WSiO$_{5}$ (space group No. 85)
functional: r²SCAN
ρ: 5.77 g/cm³
energy of cohesion: 6.43 eV/atom

Ba$_{7}$Cd$_{2}$Zn$_{4}$Hf$_{4}$O$_{21}$ (space group No. 8)
functional: r²SCAN
largest principal value of the lattice thermal conductivity tensor at 300 K calculated with the r²SCAN functional: 1.60 W m⁻¹ K⁻¹

ScW$_{2}$B$_{4}$ (space group No. 71)
functional: GGA-PBEsol
atomic volume: 9.8 Å^3/atom

Ti$_{2}$NbO$_{6}$ (space group No. 12)
functional: r²SCAN+U
net magnetic moment μ: 0.00 μB per atom

Ag$_{3}$B$_{5}$O$_{9}$ (space group No. 187)
functional: r²SCAN
ρ: 3.61 g/cm³
energy above the convex hull of competing phases: 253 meV per atom
energy of cohesion: 5.53 eV/atom

HgAuTe$_{5}$ (space group No. 160)
functional: r²SCAN+rVV10
net magnetic moment μ: 0.00 μB per atom

Hf$_{2}$AlN MAX phase
functional: r²SCAN
net magnetic moment μ: 0.00 μB per atom

fcc Ga
functional: r²SCAN
enthalpy of formation: 0.14 eV/atom

Pa3Rh3Sb4 (space group I-43d)
functional: r²SCAN
remark: without LO-TO splitting
top zone-centre optical mode: 213 cm⁻¹

SrLaAlSiO6 (space group F-43m, no. 216)
functional: r²SCAN
enthalpy of formation: -3.35 eV/atom

MgIn(101) slab (space group No. 123)
functional: r²SCAN
WF: 3.81 eV

Na3Li2Cu3Ti4O12 (space group C2/m)
functional: r²SCANh
ε$_{∞}$: 4.97
wavenumber of the lowest optical phonon at the Γ point: 69 cm⁻¹
maximum zone-center phonon frequency with LO-TO splitting: 788 cm⁻¹
static birefringence: 2.77
lowest polar phonon frequency: 109 cm⁻¹

ThWO$_{5}$ (space group No. 2)
functional: r²SCANh
static relative permittivity: 29.7

Mg$_{3}$As$_{2}$Te$_{2}$Se$_{4}$ (space group No. 166), temperature: 600, bands: hse06, carriers: electrons, doping: 19
functional: strained cells' stresses (r²SCAN+rVV10)
longitudinal modulus used as AMSET input: 79 GPa

La$_{3}$AlTe$_{6}$ (space group No. 36), temperature: 300
functional: Boltzmann equation in PET-MAD, on a structure that the potential relaxed and DFT didn't
relative coherence contribution to the lattice thermal conductivity at 300 K (BTE, machine-learned potential): 7.29 %
4-phonon scattering normalised by total scattering for heat-transporting modes at 300 K (phonon Boltzmann equation, MLFF): 5.7 %
phonon mean free path at 50% cumulative lattice thermal conductivity at 300 K (BTE, machine-learning potential): 44.8 nm
300 K lattice thermal conductivity (LTC) along a from the Peierls–Boltzmann equation using a machine-learned potential: 1.49 W m⁻¹ K⁻¹
lattice thermal conductivity κ$_{b}$ at 300 K from BTE calculations with an ML potential: 1.27 W m⁻¹ K⁻¹
κ$_{ph}$ ∥ c (300 K, BTE, ML potential): 1.65 W m⁻¹ K⁻¹

AgZnIn$_{4}$ (space group No. 125)
functional: r²SCAN
principal plasma energy ratio ħω_p,mid/ħω_p,max: 1
total solar absorptance of a smooth, flat surface: 13 %
luminous transmittance in daylight (10 nm film): 15 %
−ε$_{1}$/ε$_{2}$ at 633 nm: 2.04
optical reflectivity at a wavelength of 633 nm: 87 %
polarization contrast in reflectance at 633 nm: 0 points

MnPtO$_{4}$ (space group No. 18)
functional: r²SCAN+U
bulk modulus: 233 GPa

Sr4Dy4AgCu2AuTe6Se6 (space group Pm, no. 6)
functional: r²SCAN+rVV10
bulk modulus: 46 GPa

Bi$_{10}$Ti$_{12}$O$_{39}$ (space group No. 143)
functional: r²SCANh
atomic volume: 13.3 Å^3/atom

La2Lu(BO3)3 (space group P21/c)
functional: r²SCAN
net magnetic moment μ: 0.00 μB per atom

Ba16GeO17 (space group P1)
functional: HSE
theoretical VBM–CBM gap: 2.45 eV

zinc-blende CdSe (space group F-43m), wavelength: 630, thickness: 500, diameter: 5, bias: 0, gap: G0W0, bands: semilocal
functional: G₀W₀@r²SCAN, with r²SCAN's spin-orbit correction
theoretical photodiode E$_{g}$: 1.53 eV

Ba$_{8}$Sr$_{2}$Mg$_{2}$Ga$_{2}$OsTa$_{2}$W$_{3}$O$_{30}$ (space group No. 71)
functional: r²SCAN+U
ρ: 7.73 g/cm³
energy above the convex hull of competing phases: 56 meV per atom

karrooite (MgTi$_{2}$O$_{5}$) (space group No. 63)
functional: r²SCAN
bulk modulus: 178 GPa
measured: bulk modulus = 165 GPa (karrooite, pseudobrookite type, ordered cations, isothermal, K' fixed at 4, high-pressure X-ray diffraction)